Computed values

## reaction RuH(a) → Ru(a) + H(a) on RuAl(110) with a mixed Al/Ru termination
optB88-vdW//rev-vdW-DF2 results
remark: the same calculation in rev-vdW-DF2 missed its lab check
activation energy (E_a) relative to the adsorbed reactant state: 0.02 eV

## hydroxylated α-Al2O3(0001), with 15.3 bridging OH per nm², surface O atom (bonded to H and 2 Al, and to Zr of the adsorbate; donating an H bond to O; 0.1 Å above the adsorbate-free surface's top heavy atom) beside the adsorbed product of the step O-H* + Zr(NEtMe)4 → O-Zr(NEtMe)3* + HNEtMe, coverage 0.73 per nm²
HSE06 ΔSCF on r²SCAN+rVV10 geometries results
remark: its lab check passed, but had no case like this; the product may have lower forms
BE(O 1s) relative to E_vac of the surface prior to adsorption (single-line experimental calibration): 535.86 eV
O 1s relative binding energy (substrate line set to zero): 1.70 eV

## α-Bi₂Se₃, interstitial Al
HSE06 + a hydrogenic model with r²SCAN's band mass results
remark: a lower state may be missing; spin-orbit coupling matters here, and is left out; this method missed its lab check
ε(3+/2+) − E_v: 0.83 eV
E_c − ε(3+/2+): 0.01 eV
ε(2+/+) − E_v: 0.84 eV
E_c − ε(2+/+): 0.00 eV
ε(+/0) − E_v: 0.84 eV
E_c − ε(+/0): 0.00 eV

## a-InZnO (In:Zn = 2:1), In atom (bonded to 4 O; 3.10 Å from the defect) at interstitial H (charge -1; as H on metal; nearest metals Zn at 1.7 Å, In at 2.0 Å, Zn at 2.5 Å, In at 3.1 Å and In at 3.3 Å)
LAK on r²SCAN geometries results
remark: such values missed their lab check, which had only other elements; a learned potential made the glass; usually not the lowest form at this charge; includes a lasting rearrangement of the glass
indium-115 quadrupolar coupling C_Q: 231 MHz

## amorphous In-Ga-Zn oxide (In:Ga:Zn = 1:2:1), Ga atom (bonded to 4 O at 1.81 to 1.88 Å), defect-free, quenched sample 7
DFT (r2SCAN) results
remark: such values missed their lab check; a learned potential made the glass
⁷¹Ga quadrupole coupling constant (C_Q): 8.7 MHz
asymmetry η_Q of the quadrupole coupling tensor: 0.77

## SiH3CH3 adsorbed on Si-terminated tetragonal WSi2(112) precovered with 4.0 N(CH3)2 per nm², 1.24 nm² cell
rev-vdW-DF2 results
C-H bond length of the adsorbed species: 1.10 Å
C-Si bond length of the adsorbed species: 1.88 Å
largest Si-H bond length inside the adsorbate: 1.50 Å

## baddeleyite (O₂Zr), Cl substitutional on O paired with a Ga substitutional on Zr, charge -1, spin 1/2, on the O site with 3 Zr at a mean 2.09 Å, about C1 symmetry, nucleus: Zr with 7 O at 2.05 to 2.30 Å, 3.29 Å from the atom with the most spin
hybrid DFT (HSE06) results
remark: hardly checked against measurements for such a metal; this charge is never the stable one; much of the isotropic part may be the PAW potential's error; the isotropic part is numerically unsure by about 3 MHz; the orbital term is left out, and may be large; the isotropic part lacks core polarization
⁹¹Zr isotropic hyperfine coupling constant: 8.49 MHz

## Al₃Ni in Pnma, Fe3C-type structure (c < a < b), uniaxial tension along [100]
DFT (r2SCAN) results
softest optical mode frequency at Γ, 10% tensile strain, imaginary values negative: 2.11 THz

## gas-phase dissociation AsMe2(NEtMe) → AsMe(NEtMe) + CH3
PBE0-D3(BJ)//ωB97X-D3(BJ) results
remark: not checked against measurements
BDE(0 K): 2.53 eV

## IrH(PF₃)₄* on NH-precovered Ir(111), 5.6 NH nm⁻², 1.61 nm² surface supercell
optB88-vdW//rev-vdW-DF2 results
remark: the same calculation in rev-vdW-DF2 missed its lab check on clean surfaces; the layer has a lower arrangement that the search missed; the search may have missed a lower arrangement of the layer
energy of adsorption (negative = exothermic): -1.03 eV

## an extra Ar atom in amorphous TiSi, mean over cells, no tunneling
r²SCAN + harmonic transition-state theory results
remark: not checked against measurements; a site's energy may be too low, if the glass itself settled; a most stable site has a host atom moved to another place, and a lower one may have been missed; the chain of hops may not join up in DFT; for H in metallic glasses such barriers are mostly above the measured ones; a learned potential made the glass; may be off by several orders of magnitude
log10 of the diffusion coefficient in m²/s at 25 °C: -61.5
log10 of the diffusion coefficient in m²/s at 100 °C: -50.6
log10 of the diffusion coefficient in m²/s at 400 °C: -31.3

## C replacing O near the amorphous SiO₂/amorphous InGaZnO₄ interface (structural model 2), at a depth of 1.9 Å in amorphous InGaZnO₄ from interface 1
DFT (r2SCAN) results
remark: one site in one model; shallow levels aren't counted; includes a wider rearrangement of the stack
charge state stable throughout the band gap of amorphous InGaZnO₄: 6 e